tetragonal (P42/nmc) ZrO2 with Ce on 6.25% of the cation sites, clamped to the polar phase's (111) plane at 0% biaxial strain, in its own lowest orientation, one quasi-random Zr30Ce2O64 cell; HSE06 on r2SCAN+rVV10 geometries (remark: the same calculation in r2SCAN+rVV10 missed its lab check); energy difference from the polar Pca2_1 film, E − E_film(Pca2_1) 23.5 meV per formula unit
Al-doped monoclinic ZrO2 (P21/c) with Al on 6.25% of cation sites and charge-compensating vacancies on 1.56% of O sites, film constrained in plane to the (001) net of the polar phase, biaxially strained by +1%, own lowest-energy orientation, alloy modeled by one Zr30Al2O63 SQS; DFT (PBEsol) (remark: not checked against measurements); energy difference from the polar Pca2_1 film, E − E_film(Pca2_1) -44.6 meV per formula unit
tetragonal (P42/nmc) Hf0.5Zr0.5O2 with La on 6.25% of the cation sites and compensating vacancies on 1.56% of the O sites, clamped to the polar phase's (111) plane at -2% biaxial strain, in its own lowest orientation, one quasi-random Hf15Zr15La2O63 cell; DFT-LDA (remark: the same calculation in r2SCAN+rVV10 missed its lab check; the tetragonal cell is distorted, and is tetragonal only on average); energy difference from the polar Pca2_1 film, E − E_film(Pca2_1) -18.9 meV per formula unit
Sr-doped monoclinic ZrO2 (P21/c) with Sr on 3.12% of cation sites and charge-compensating vacancies on 1.56% of O sites, film constrained in plane to the (111) net of the polar phase, biaxially strained by +2%, own lowest-energy orientation, alloy modeled by one Zr31SrO63 SQS; DFT (PBEsol) (remark: not checked against measurements); energy difference from the polar Pca2_1 film, E − E_film(Pca2_1) -12.9 meV per formula unit
HfO2 in the antipolar orthorhombic phase, space group Pbca (No. 61), on a (111) polar-phase template at +3% epitaxial strain, each phase in its own minimum-energy orientation; DFT (r2SCAN) (remark: not checked against measurements); energy difference from the polar Pca2_1 film, E − E_film(Pca2_1) 6.0 meV per formula unit
vacancy-compensated Sr-doped HfO2 in the antipolar Pbca structure, 3.12% Sr on cation sites, 1.56% V_O on O sites, film constrained in plane to the (111) net of the polar phase, biaxially strained by +2%, own lowest-energy orientation, alloy modeled by one Hf31SrO63 SQS; HSE06 on r2SCAN+rVV10 geometries (remark: not checked against measurements); energy difference from the polar Pca2_1 film, E − E_film(Pca2_1) -6.6 meV per formula unit
Ti-doped tetragonal HfO2 (P42/nmc) with 6.25% of the cation sites substituted, film constrained in plane to the (001) net of the polar phase, biaxially strained by -2%, own lowest-energy orientation, alloy modeled by one Hf30Ti2O64 SQS; r2SCAN+rVV10 (remark: this method missed its lab check; the tetragonal cell is distorted, and is tetragonal only on average); energy difference from the polar Pca2_1 film, E − E_film(Pca2_1) 45.2 meV per formula unit
vacancy-compensated Gd-doped ZrO2 in the antipolar Pbca structure, 6.25% Gd on cation sites, 1.56% V_O on O sites, film constrained in plane to the (111) net of the polar phase, biaxially strained by +2%, own lowest-energy orientation, alloy modeled by one Zr30Gd2O63 SQS; r2SCAN+rVV10 (remark: not checked against measurements); energy difference from the polar Pca2_1 film, E − E_film(Pca2_1) -5.8 meV per formula unit